Computed values

[r²SCAN+D3(BJ)] Pt3Se8Ti (C2/m, #12), +2.4% biaxial strain in the (100) plane: density of electronic states g(E) within roughly 0.4 eV on either side of the Fermi level = 0.281 states/eV per atom, strain energy Es = 10.54 meV per atom, mean in-plane stress σ∥ (positive = tensile) = 3.283 GPa
[CHGNet 0.3.0 (machine-learned potential)] Pb2HfSnO6 (Pmm2), +3.6% biaxial strain in the (001) plane: strain energy Es = 20.62 meV per atom, mean in-plane stress σ∥ (positive = tensile) = 6.395 GPa